ZrMn4Al (F-43m) by r²SCAN => mean atomic spin moment of manganese including its induced spin density 2.59 Bohr magnetons
Ba4AlSbO8 (Cmmm), 121Sb Mössbauer spectrum by r²SCAN => isomeric shift of Sb referred to InSb 7.89 mm/s, Sb quadrupole coupling constant 2.56 mm/s, EFG tensor eigenvalue V$_{zz}$ for Sb -5.83 ×10²¹ V/m², Sb quadrupolar asymmetry parameter η$_{Q}$ 0.04
C$_{11}$H$_{8}$Br$_{2}$ (P2$_{1}$) by r²SCAN+rVV10 shifted to the HSE06 gap => index of refraction at 589 nm along a principal axis tilted 28° from a 1.66, index of refraction along b at a wavelength of 589 nm 1.99, n(589 nm) at 18° from c 2.50
Sc$_{6}$PtSe$_{2}$ (P$\bar{6}$2m) by r²SCAN => mean Bader basin volume V$_{Bader}$ of Sc 14.2 Å³, mean Bader basin volume V$_{Bader}$ of Pt 37.0 Å³, mean Bader basin volume V$_{Bader}$ of Se 30.0 Å³
V$_{3}$Cr$_{2}$Ga (P4/mmm) by r²SCAN => average interband ε₂ between 800 and 2500 nm 30
Ba8Au3Si43 (R32) by r²SCAN => cell volume per atom 21 A^3/atom
Pu$_{3}$Co (Cmcm) by r²SCAN => N(E$_{F}$) 1.79 per eV per atom
PdTeO$_{3}$ (C2/m) by r²SCAN + SOC => SOC-induced valence-band spin splitting 0.00 meV, valence-band spin-splitting constant 0.00 eV Å, spin splitting of the conduction band 0.00 meV, conduction-band spin-splitting coefficient α 0.00 eV Å